[r²SCAN] tantalum metal (Ta) (Im-3m), under uniaxial strain perpendicular to (100), in-plane lattice parameters fixed: stiffness of the softest long-wavelength acoustic mode at a tensile strain of 18% = 2.0 GPa
[r²SCAN] moly disilicide (MoSi₂) (I4/mmm), C11b structure, uniaxial tension along [111], all other stress components relaxed (remark: past the first instability in r2SCAN): stiffness of the softest long-wavelength acoustic mode at a tensile strain of 12.5% = 74.7 GPa, stiffness of the softest long-wavelength acoustic mode at a tensile strain of 15% = 34.3 GPa
[r²SCAN] nickel monoaluminide (NiAl) (Pm-3m), tensile axis ∥ [111], all other σij = 0 (remark: past the first instability in r2SCAN): stiffness of the softest long-wavelength acoustic mode at a tensile strain of 15% = 12.7 GPa, stiffness of the softest long-wavelength acoustic mode at a tensile strain of 17.5% = 8.7 GPa
[r²SCAN] copper (Cu) (Fm-3m), tensile axis ∥ [221], all other σij = 0: stiffness of the softest long-wavelength acoustic mode at a tensile strain of 6.2% = 3.7 GPa
[r²SCAN] trisilicon tetranitride (Si₃N₄) (P6₃/m), beta-Si₃N₄ lattice, stretched by the same strain along two orthogonal axes in (0001), thickness free to change: lowest Christoffel eigenvalue ρv² over all propagation directions (12% biaxial strain) = 55.8 GPa
[r²SCAN] ruthenium monoaluminide (RuAl) (Pm-3m), tensile axis ∥ [110], all other σij = 0 (remark: run without spin, though a magnetic state lies lower at the highest stress; past the first instability in r2SCAN): stiffness of the softest long-wavelength acoustic mode at a tensile strain of 17.5% = 26.0 GPa, stiffness of the softest long-wavelength acoustic mode at a tensile strain of 20% = 16.7 GPa, stiffness of the softest long-wavelength acoustic mode at a tensile strain of 22.5% = 8.8 GPa
[r²SCAN] InP (F-43m), in tension along [211], other stresses relaxed: stiffness of the softest long-wavelength acoustic mode at a tensile strain of 17.5% = 7.3 GPa
[r²SCAN] molybdenum (Mo) (Im-3m), under (110)[001] shear, all other stress components relaxed: ρv² of the slowest elastic wave under 28% shear strain = 25.4 GPa
[r²SCAN] GaN (P63mc), wurtzite structure, in shear on (0001) along [2-1-10], other stresses relaxed: ρv² of the slowest elastic wave under 28% shear strain = 18.1 GPa
[r²SCAN] tungsten silicide (WSi₂) (I4/mmm), C11b structure, (010)[100] shear, all other stress components relaxed (remark: past the first instability in r2SCAN): ρv² of the slowest elastic wave under 17.5% shear strain = 77.7 GPa, ρv² of the slowest elastic wave under 21% shear strain = -797.1 GPa, ρv² of the slowest elastic wave under 24.5% shear strain = -11.8 GPa
[r²SCAN] germanium (Ge) (Fd-3m), tensile axis ∥ [110], all other σij = 0: stiffness of the softest long-wavelength acoustic mode at a tensile strain of 17.5% = 8.1 GPa
[r²SCAN] AlN (P63mc), wurtzite structure, under a constant hydrostatic pressure of 4 GPa, in tension along [2-1-10], other stresses relaxed, stress and strain counted from the hydrostatic state: stiffness of the softest long-wavelength acoustic mode at a tensile strain of 15% = 18.0 GPa